First-principles data

Y$_{4}$ScS$_{4}$ (I4/m) | BEEF-vdW | density of states within about 0.4 eV of the Fermi level: 0.595 states/eV per atom